Simulation summary

With DFT-PBE, we obtain for tetragonal ordered Sr0.5Ca0.5ZrO3 [P4/mmm] an electron effective mass of 0.52 electron masses. Calculations on TlGeI3 [Pm-3m] with TPSS yield an electron effective mass of 0.08 electron masses. Calculations on trigonal HfS4Sn [P3m1] (shear strain of +1.5% between the [1-100] and [11-20] directions) with GLLB-SC (remark: doubtful) yield an electron effective mass of 0.59 electron masses. With DFT-r2SCAN, we obtain for rhombohedral ordered In1.5Al0.5O3 [R3] (under biaxial strain of +1.5% in the (11-20) plane) an electron effective mass of 0.23 electron masses. With DFT-PBEsol, we obtain for orthorhombic ordered Sr0.5Ca0.5HfO3 [Imm2] an electron effective mass of 0.64 electron masses. With DFT-PBEsol, we obtain for a two-dimensional crystal of Mo3S5Te an electron effective mass of 0.71 electron masses. Calculations on 27R-CSi [R3m] (under biaxial strain of +2% in the (0001) plane) with GFN1-xTB (tight binding) yield an electron effective mass of 0.60 electron masses. In experiments on unstrained CSi (α, wurtzite, P63mc), the electron mass is 0.6 m_e. Calculations on monoclinic ordered PbS0.25Se0.5Te0.25 [Pm] with MS2 (remark: doubtful: the gap is so narrow that the bands may be inverted) yield an electron effective mass of 0.21 electron masses. Calculations on orthorhombic Ag2BaTe4Zr [Cmm2] with AM05 yield an electron effective mass of 0.51 electron masses. Calculations on Sn3SiC4 [P-43m] with GLLB-SC yield an electron effective mass of 0.26 electron masses. With PBE+D3(BJ), we obtain for monoclinic AgH4O4Sb [P2/m] (fixed AgH4AsO4 cell) an electron effective mass of 0.51 electron masses. Calculations on zinc-blende AsGa [F-43m] with DFT-PBEsol yield an electron effective mass of 0.02 electron masses. As measured, it has an electron mass of 0.07 m_e (zincblende). Calculations on trigonal F6Li2Sn [P-31m] (uniaxially strained by +0.5% along [11-20]) with DFT-PBEsol yield an electron effective mass of 0.79 electron masses. Calculations on pyrophanite (MnO3Ti) (under biaxial strain of -3% in the (0001) plane) with DFT-PBEsol yield an electron effective mass of 1.93 electron masses. With revTPSS, we obtain for monoclinic GaN4Sc2Y [Cm] (remark: doubtful) an electron effective mass of 0.33 electron masses. With DFT-PBEsol, we obtain for Cs4RhCuC4 [P-3m1] (+4.5% biaxial strain in the (11-20) plane) (remark: doubtful) an electron effective mass of 0.59 electron masses. Calculations on tetragonal AlIn2N3 [I-4m2] with DFT-PBE yield an electron effective mass of 0.07 electron masses. With DFT-PBEsol, we obtain for cubic ordered SrHf0.5Zr0.5O3 [Fm-3m] an electron effective mass of 0.48 electron masses. With DFT (LDA), we obtain for tetragonal ordered Cd0.5Zn0.5Te [P-4m2] (under biaxial strain of -3% in the (001) plane) an electron effective mass of 0.05 electron masses. With optB88-vdW, we obtain for SbTaCl8 [Cmmm] an electron effective mass of 0.57 electron masses. Calculations on rhombohedral ordered Cd0.5Zn0.5S0.5Se0.5 [R3m] with DFT-PBEsol yield an electron effective mass of 0.10 electron masses. Calculations on Ga5AlN6 [R3] with PBE+D4 yield an electron effective mass of 0.19 electron masses. Calculations on Ta3VO10 [Pm] (at 5 GPa) with DFT-r2SCAN yield an electron effective mass of 2.23 electron masses. Calculations on SnGeO4 [P-421m] (+4.5% shear strain between [001] and [110]) with DFT-PBEsol yield an electron effective mass of 0.19 electron masses.